Calculated properties

Calculations on Y₂Ti₂O₇ (110) [Fd3̄m] on a GeS (001) [Pnma] substrate with r2SCAN+rVV10 yield an interfacial work of separation of 0.56 J/m2, a minimum atom–atom distance between film and substrate of 1.88 Å and an interfacial dipole of -1.57 eV.

Calculations on crystalline Re/Al₂O₃, with 7 interfacial O atoms per nm² with r2SCAN meta-GGA (remark: a learned potential made the glass; this method failed its lab check) yield an effective work function (EWF) of 5.480 eV.